amorphous In-Ga-Zn oxide (In:Ga:Zn = 2:1:3), H atom (of a hydroxyl; nearest O at 0.972 and 2.18 Å; its O has Zn at 2.07 Å (which has 4 O), In at 2.18 Å (6 O), In at 2.38 Å (5 O)) at interstitial H (charge -1; as a hydroxyl; nearest metals Zn at 2.5 Å, In at 2.5 Å, Zn at 2.5 Å, Zn at 2.6 Å and In at 2.7 Å) by LAK on r2SCAN geometries (remark: such values missed their lab check, which had only other elements; a learned potential made the glass; it may ionize in a larger cell; metals trap two of the electrons, and in HSE06 such forms are almost never as stable as charge +1) => ²H quadrupole coupling constant C_Q 0.277 MHz, quadrupole asymmetry parameter η 0.02
amorphous 1:2:1 indium-gallium-zinc oxide, H atom (of a hydroxyl; nearest O at 1.003 and 1.59 Å; its O has Ga at 1.99 Å (which has 5 O), Zn at 2.25 Å (4 O), In at 2.28 Å (6 O)) at interstitial H (charge +1; as a hydroxyl; nearest metals Zn at 2.3 Å, In at 2.4 Å, Ga at 2.6 Å, In at 2.6 Å and Ga at 2.8 Å) by LAK on r2SCAN geometries (remark: such values missed their lab check, which had only other elements; a learned potential made the glass) => ²H quadrupole coupling constant C_Q 0.177 MHz, quadrupole asymmetry parameter η 0.04
amorphous indium-gallium oxide (1:2 In:Ga), H atom (neighbours Ga at 1.60 Å (which has 3 O), In at 2.05 Å (5 O), Ga at 2.12 Å (4 O); nearest O at 2.47 and 2.47 Å) at an O vacancy holding one H (charge +1; as H on metal; the missing O was bonded to 1 In and 2 Ga; nearest metals Ga at 1.8 Å, Ga at 1.9 Å, In at 2.1 Å, Ga at 3.0 Å and Ga at 3.3 Å) by HSE06 on r2SCAN geometries (remark: such values missed their lab check, which had only other elements; a learned potential made the glass) => ²H quadrupole coupling constant C_Q 0.076 MHz, quadrupole asymmetry parameter η 0.47
amorphous In-Zn oxide (In:Zn = 1:2), H atom (of a hydroxyl; nearest O at 0.986 and 1.68 Å; its O has Zn at 1.93 Å (which has 4 O), In at 2.27 Å (7 O), Zn at 2.36 Å (5 O)) at interstitial H (charge -1; as a hydroxyl; nearest metals Zn at 2.2 Å, Zn at 2.4 Å, Zn at 2.5 Å, In at 2.7 Å and In at 2.7 Å) by HSE06 on r2SCAN geometries (remark: such values missed their lab check, which had only other elements; a learned potential made the glass; metals trap two of the electrons, and in HSE06 such forms are almost never as stable as charge +1; includes a lasting rearrangement of the glass) => ²H quadrupole coupling constant C_Q 0.221 MHz, quadrupole asymmetry parameter η 0.03
amorphous In-Ga-Zn oxide (In:Ga:Zn = 2:3:1), H atom (neighbours Zn at 1.74 Å (which has 4 O), Zn at 1.96 Å (5 O), In at 2.44 Å (5 O); nearest O at 2.65 and 2.75 Å) at interstitial H (charge -1; as H on metal; nearest metals Zn at 1.7 Å, Zn at 2.0 Å, In at 2.4 Å, In at 2.8 Å and Ga at 3.6 Å) by HSE06 on r2SCAN geometries (remark: such values missed their lab check, which had only other elements; a learned potential made the glass; usually not the lowest form at this charge; includes a lasting rearrangement of the glass) => ²H quadrupole coupling constant C_Q 0.038 MHz, quadrupole asymmetry parameter η 0.49
amorphous Ga-Zn oxide (Ga:Zn = 1:1), H atom (of a hydroxyl; nearest O at 0.970 and 2.19 Å; its O has Zn at 1.89 Å (which has 4 O), Zn at 1.98 Å (4 O)) at interstitial H (charge -1; as a hydroxyl; nearest metals Zn at 2.4 Å, Zn at 2.4 Å, Zn at 2.6 Å, Zn at 2.7 Å and Zn at 3.2 Å) by HSE06 on r2SCAN geometries (remark: such values missed their lab check, which had only other elements; a learned potential made the glass; metals trap two of the electrons; includes a lasting rearrangement of the glass) => ²H quadrupole coupling constant C_Q 0.288 MHz, quadrupole asymmetry parameter η 0.04
amorphous indium-gallium oxide (2:1 In:Ga), H atom (of a hydroxyl; nearest O at 0.986 and 1.98 Å; its O has In at 2.15 Å (which has 5 O), In at 2.20 Å (6 O), In at 2.25 Å (6 O)) at interstitial H (charge +1; as a hydroxyl; nearest metals In at 2.5 Å, In at 2.7 Å, Ga at 2.7 Å, In at 2.7 Å and In at 2.9 Å) by LAK on r2SCAN geometries (remark: such values missed their lab check, which had only other elements; a learned potential made the glass) => ²H quadrupole coupling constant C_Q 0.229 MHz, quadrupole asymmetry parameter η 0.06
amorphous In-Ga-Zn oxide (In:Ga:Zn = 5:1:6), H atom (of a hydroxyl; nearest O at 0.979 and 1.76 Å; its O has Zn at 1.98 Å (which has 4 O), Zn at 2.15 Å (4 O), In at 2.16 Å (5 O)) at interstitial H (charge -1; as a hydroxyl; nearest metals Zn at 2.3 Å, Zn at 2.4 Å, Zn at 2.5 Å, In at 2.9 Å and Zn at 2.9 Å) by DFT-r2SCAN (remark: such values missed their lab check, which had only other elements; a learned potential made the glass; it may ionize in a larger cell; metals trap two of the electrons, and in HSE06 such forms are almost never as stable as charge +1; includes a lasting rearrangement of the glass) => ²H quadrupole coupling constant C_Q 0.251 MHz, quadrupole asymmetry parameter η 0.03
amorphous gallium-zinc oxide (2:1 Ga:Zn), H atom (of a hydroxyl; nearest O at 0.976 and 2.01 Å; its O has Ga at 2.00 Å (which has 5 O), Ga at 2.14 Å (5 O), Zn at 2.15 Å (4 O)) at interstitial H (charge -1; as a hydroxyl; nearest metals Ga at 2.5 Å, Zn at 2.6 Å, Ga at 2.7 Å, Zn at 2.7 Å and Zn at 2.9 Å) by LAK on r2SCAN geometries (remark: such values missed their lab check, which had only other elements; a learned potential made the glass; metals trap two of the electrons; includes a lasting rearrangement of the glass) => ²H quadrupole coupling constant C_Q 0.259 MHz, quadrupole asymmetry parameter η 0.02
amorphous gallium-zinc oxide (5:1 Ga:Zn), H atom (neighbours Ga at 1.55 Å (which has 4 O), Ga at 2.05 Å (4 O); nearest O at 2.40 and 2.47 Å) at interstitial H (charge -1; as H on metal; nearest metals Ga at 1.6 Å, Ga at 2.1 Å, Ga at 2.5 Å, Ga at 3.0 Å and Ga at 3.7 Å) by DFT-r2SCAN (remark: such values missed their lab check, which had only other elements; a learned potential made the glass; usually not the lowest form at this charge; includes a lasting rearrangement of the glass) => ²H quadrupole coupling constant C_Q 0.074 MHz, quadrupole asymmetry parameter η 0.27
amorphous Ga-Zn oxide (Ga:Zn = 1:5), H atom (neighbours Zn at 1.62 Å (which has 3 O), Zn at 1.80 Å (4 O); nearest O at 2.51 and 2.73 Å) at interstitial H (charge -1; as H on metal; nearest metals Zn at 1.6 Å, Zn at 1.8 Å, Zn at 3.0 Å, Zn at 3.0 Å and Zn at 3.2 Å) by DFT-r2SCAN (remark: such values missed their lab check, which had only other elements; a learned potential made the glass; usually not the lowest form at this charge) => ²H quadrupole coupling constant C_Q 0.061 MHz, quadrupole asymmetry parameter η 0.33
amorphous InGaZnO4 of low density (5.53 g/cm³), H atom (neighbours Ga at 1.56 Å (which has 3 O); nearest O at 2.53 and 2.67 Å) at an O vacancy with one H 2.7 Å away (charge -1; as H on metal; the missing O was bonded to 1 Ga and 2 Zn; the metals nearest to the vacant site are Ga at 1.4 Å, Zn at 1.8 Å, Ga at 2.9 Å, Zn at 3.4 Å and Ga at 3.7 Å) by LAK on r2SCAN geometries (remark: such values missed their lab check, which had only other elements; a learned potential made the glass; metals trap two of the electrons, and in HSE06 such forms are almost never as stable as charge +1) => ²H quadrupole coupling constant C_Q 0.077 MHz, quadrupole asymmetry parameter η 0.14
amorphous indium-zinc oxide (5:1 In:Zn), H atom (neighbours Zn at 1.74 Å (which has 3 O), In at 2.17 Å (4 O), In at 2.36 Å (5 O); nearest O at 2.69 and 2.69 Å) at interstitial H (charge -1; as H on metal; nearest metals Zn at 1.7 Å, In at 2.2 Å, In at 2.4 Å, Zn at 3.1 Å and In at 3.1 Å) by DFT-r2SCAN (remark: such values missed their lab check, which had only other elements; a learned potential made the glass; usually not the lowest form at this charge; includes a lasting rearrangement of the glass) => ²H quadrupole coupling constant C_Q 0.028 MHz, quadrupole asymmetry parameter η 0.54
amorphous In-Zn oxide (In:Zn = 1:3), H atom (of a hydroxyl; nearest O at 0.967 and 2.06 Å; its O has Zn at 1.92 Å (which has 4 O), Zn at 2.13 Å (4 O)) at interstitial H (charge -1; as a hydroxyl; nearest metals Zn at 2.5 Å, Zn at 2.6 Å, Zn at 2.7 Å, Zn at 2.7 Å and In at 2.9 Å) by LAK on r2SCAN geometries (remark: such values missed their lab check, which had only other elements; a learned potential made the glass; it may ionize in a larger cell; metals trap two of the electrons, and in HSE06 such forms are almost never as stable as charge +1; includes a lasting rearrangement of the glass) => ²H quadrupole coupling constant C_Q 0.288 MHz, quadrupole asymmetry parameter η 0.04
amorphous 2:1:2 indium-gallium-zinc oxide, H atom (of a hydroxyl; nearest O at 1.011 and 1.61 Å; its O has Zn at 2.03 Å (which has 4 O), In at 2.15 Å (6 O), In at 2.29 Å (6 O)) at interstitial H (charge +1; as a hydroxyl; nearest metals In at 2.6 Å, Zn at 2.7 Å, In at 2.7 Å, Ga at 2.7 Å and In at 3.0 Å) by HSE06 on r2SCAN geometries (remark: such values missed their lab check, which had only other elements; a learned potential made the glass) => ²H quadrupole coupling constant C_Q 0.172 MHz, quadrupole asymmetry parameter η 0.04
am-Ga₂O₃, H atom (of a hydroxyl; nearest O at 1.006 and 1.54 Å; its O has Ga at 1.83 Å (which has 4 O), Ga at 1.94 Å (4 O)) at interstitial H (charge +1; as a hydroxyl; nearest metals Ga at 2.3 Å, Ga at 2.4 Å, Ga at 2.4 Å, Ga at 2.5 Å and Ga at 2.9 Å) by LAK on r2SCAN geometries (remark: such values missed their lab check, which had only other elements; a learned potential made the glass) => ²H quadrupole coupling constant C_Q 0.165 MHz, quadrupole asymmetry parameter η 0.20
amorphous 1:3:2 indium-gallium-zinc oxide, H atom (neighbours Ga at 1.55 Å (which has 3 O); nearest O at 2.32 and 2.51 Å) at interstitial H (charge -1; as H on metal; nearest metals Ga at 1.6 Å, Zn at 2.3 Å, Zn at 2.4 Å, Ga at 2.7 Å and Zn at 3.1 Å) by LAK on r2SCAN geometries (remark: such values missed their lab check, which had only other elements; a learned potential made the glass; usually not the lowest form at this charge) => ²H quadrupole coupling constant C_Q 0.080 MHz, quadrupole asymmetry parameter η 0.04
amorphous indium-zinc oxide (2:1 In:Zn), H atom (neighbours Zn at 1.91 Å (which has 4 O), In at 2.01 Å (6 O), Zn at 2.06 Å (4 O); nearest O at 2.59 and 2.62 Å) at interstitial H (charge -1; as H on metal; nearest metals Zn at 1.9 Å, In at 2.0 Å, Zn at 2.1 Å, Zn at 2.8 Å and In at 3.3 Å) by DFT-r2SCAN (remark: such values missed their lab check, which had only other elements; a learned potential made the glass; usually not the lowest form at this charge) => ²H quadrupole coupling constant C_Q 0.019 MHz, quadrupole asymmetry parameter η 0.65
amorphous 1:4:1 indium-gallium-zinc oxide, H atom (neighbours Zn at 1.64 Å (which has 4 O), Zn at 1.78 Å (4 O); nearest O at 2.44 and 2.48 Å) at an O vacancy holding one H (charge -1; as H on metal; the missing O was bonded to 3 Ga and 1 Zn; nearest metals Ga at 1.5 Å, Ga at 1.8 Å, Zn at 2.2 Å, Ga at 2.4 Å and Zn at 3.4 Å) by DFT-r2SCAN (remark: such values missed their lab check, which had only other elements; a learned potential made the glass; it may ionize in a larger cell; metals trap two of the electrons, and in HSE06 such forms are almost never as stable as charge +1) => ²H quadrupole coupling constant C_Q 0.047 MHz, quadrupole asymmetry parameter η 0.69
amorphous 1:1:2 indium-gallium-zinc oxide, H atom (of a hydroxyl; nearest O at 0.966 and 2.97 Å; its O has Zn at 2.04 Å (which has 4 O), Zn at 2.07 Å (4 O), In at 2.36 Å (5 O)) at an O vacancy holding two H (charge +2; as one H on metal and a hydroxyl; the missing O was bonded to 1 In, 1 Ga and 2 Zn; nearest metals Zn at 2.0 Å, Zn at 2.0 Å, In at 2.2 Å, Ga at 2.4 Å and Zn at 3.4 Å) by HSE06 on r2SCAN geometries (remark: such values missed their lab check, which had only other elements; a learned potential made the glass) => ²H quadrupole coupling constant C_Q 0.308 MHz, quadrupole asymmetry parameter η 0.01
amorphous indium-gallium oxide (1:5 In:Ga), H atom (of a hydroxyl; nearest O at 0.979 and 1.77 Å; its O has Ga at 2.02 Å (which has 5 O), In at 2.11 Å (5 O)) at interstitial H (charge -1; as a hydroxyl; nearest metals Ga at 2.4 Å, Ga at 2.5 Å, In at 2.6 Å, Ga at 3.0 Å and Ga at 3.1 Å) by LAK on r2SCAN geometries (remark: such values missed their lab check, which had only other elements; a learned potential made the glass; metals trap two of the electrons, and in HSE06 such forms are almost never as stable as charge +1) => ²H quadrupole coupling constant C_Q 0.244 MHz, quadrupole asymmetry parameter η 0.09
amorphous 10:1:1 indium-gallium-zinc oxide, H atom (neighbours In at 1.74 Å (which has 4 O); nearest O at 2.71 and 2.75 Å) at an O vacancy with one H 2.5 Å away (charge -1; as H on metal; the missing O was bonded to 3 In and 1 Ga; the metals nearest to the vacant site are Ga at 1.6 Å, In at 2.1 Å, In at 2.2 Å, In at 2.4 Å and In at 3.6 Å) by HSE06 on r2SCAN geometries (remark: such values missed their lab check, which had only other elements; a learned potential made the glass; the structure isn't a minimum in HSE06; metals trap two of the electrons, and in HSE06 such forms are almost never as stable as charge +1) => ²H quadrupole coupling constant C_Q 0.057 MHz, quadrupole asymmetry parameter η 0.02
amorphous In-Zn oxide (In:Zn = 1:1), H atom (of a hydroxyl; nearest O at 1.009 and 1.62 Å; its O has Zn at 2.00 Å (which has 4 O), In at 2.20 Å (5 O), In at 2.22 Å (5 O)) at an O vacancy holding two H (charge +2; as one H on metal and a hydroxyl; the missing O was bonded to 2 In and 2 Zn; nearest metals Zn at 1.9 Å, In at 2.1 Å, Zn at 2.6 Å, In at 3.0 Å and In at 3.6 Å) by DFT-r2SCAN (remark: such values missed their lab check, which had only other elements; a learned potential made the glass) => ²H quadrupole coupling constant C_Q 0.169 MHz, quadrupole asymmetry parameter η 0.02
amorphous indium-gallium oxide (1:1 In:Ga), H atom (neighbours Ga at 1.71 Å (which has 4 O), Ga at 2.00 Å (4 O); nearest O at 2.36 and 2.58 Å) at interstitial H (charge -1; as H on metal; nearest metals Ga at 1.7 Å, Ga at 2.0 Å, In at 3.1 Å, In at 3.1 Å and In at 3.3 Å) by HSE06 on r2SCAN geometries (remark: such values missed their lab check, which had only other elements; a learned potential made the glass; usually not the lowest form at this charge) => ²H quadrupole coupling constant C_Q 0.040 MHz, quadrupole asymmetry parameter η 0.59